1. gaseous SbOF2, name: difluorooxoantimony: binary-encounter-Bethe (BEB) theory on G0W0 levels//ωB97X-D3(BJ) (remark: not checked against measurements) total electron-impact ionization cross section at 12 eV 0.000356 Å², total electron-impact ionization cross section at 15 eV 0.321 Å², total electron-impact ionization cross section at 20 eV 1.67 Å², total electron-impact ionization cross section at 30 eV 3.99 Å², total electron-impact ionization cross section at 50 eV 6.30 Å², total electron-impact ionization cross section at 70 eV 7.14 Å²
2. gaseous LaCl3(NCMe), name: (acetonitrile)trichlorolanthanum: binary-encounter-Bethe (BEB) theory on G0W0 levels//ωB97X-D3(BJ) (remark: not checked against measurements) total electron-impact ionization cross section at 12 eV 1.17 Å², total electron-impact ionization cross section at 15 eV 4.60 Å², total electron-impact ionization cross section at 20 eV 9.66 Å², total electron-impact ionization cross section at 30 eV 16.5 Å², total electron-impact ionization cross section at 50 eV 21.9 Å², total electron-impact ionization cross section at 70 eV 22.7 Å²
3. gaseous Ga(GeH3)Cl2, name: dichloro(germyl)gallium: binary-encounter-Bethe (BEB) theory on G0W0 levels//ωB97X-D3(BJ) (remark: not checked against measurements) total electron-impact ionization cross section at 12 eV 0.257 Å², total electron-impact ionization cross section at 15 eV 2.34 Å², total electron-impact ionization cross section at 20 eV 6.02 Å², total electron-impact ionization cross section at 30 eV 10.6 Å², total electron-impact ionization cross section at 50 eV 13.9 Å², total electron-impact ionization cross section at 70 eV 14.2 Å²
4. gaseous PH, name: phosphorus monohydride: binary-encounter-Bethe (BEB) theory on G0W0 levels//ωB97X-D3(BJ) (remark: not checked against measurements) total electron-impact ionization cross section at 12 eV 0.350 Å², total electron-impact ionization cross section at 15 eV 1.16 Å², total electron-impact ionization cross section at 20 eV 2.26 Å², total electron-impact ionization cross section at 30 eV 3.64 Å², total electron-impact ionization cross section at 50 eV 4.38 Å², total electron-impact ionization cross section at 70 eV 4.31 Å²
5. gaseous SbBr3, name: antimony tribromide: binary-encounter-Bethe (BEB) theory on G0W0 levels//ωB97X-D3(BJ) (remark: not checked against measurements) total electron-impact ionization cross section at 12 eV 1.08 Å², total electron-impact ionization cross section at 15 eV 4.29 Å², total electron-impact ionization cross section at 20 eV 8.87 Å², total electron-impact ionization cross section at 30 eV 14.2 Å², total electron-impact ionization cross section at 50 eV 17.4 Å², total electron-impact ionization cross section at 70 eV 17.3 Å²
6. gaseous NbF5(py), name: pentafluoro(pyridine)niobium: binary-encounter-Bethe (BEB) theory on Hartree-Fock orbitals with an ωB97M-V threshold (remark: not checked against measurements) total electron-impact ionization cross section at 12 eV 0.179 Å², total electron-impact ionization cross section at 15 eV 0.849 Å², total electron-impact ionization cross section at 20 eV 3.05 Å², total electron-impact ionization cross section at 30 eV 8.74 Å², total electron-impact ionization cross section at 50 eV 14.8 Å², total electron-impact ionization cross section at 70 eV 17.1 Å²
7. gaseous ScCl2(NCO), name: dichloro(isocyanato)scandium: binary-encounter-Bethe (BEB) theory on G0W0 levels//ωB97X-D3(BJ) (remark: not checked against measurements) total electron-impact ionization cross section at 12 eV 0.0827 Å², total electron-impact ionization cross section at 15 eV 1.87 Å², total electron-impact ionization cross section at 20 eV 5.25 Å², total electron-impact ionization cross section at 30 eV 9.87 Å², total electron-impact ionization cross section at 50 eV 13.7 Å², total electron-impact ionization cross section at 70 eV 14.6 Å²
8. gaseous c-C5F8, name: octafluorocyclopentene: binary-encounter-Bethe (BEB) theory on G0W0 levels//ωB97X-D3(BJ) (remark: not checked against measurements) total electron-impact ionization cross section at 12 eV 0.0173 Å², total electron-impact ionization cross section at 15 eV 0.312 Å², total electron-impact ionization cross section at 20 eV 1.90 Å², total electron-impact ionization cross section at 30 eV 6.71 Å², total electron-impact ionization cross section at 50 eV 12.5 Å², total electron-impact ionization cross section at 70 eV 15.0 Å²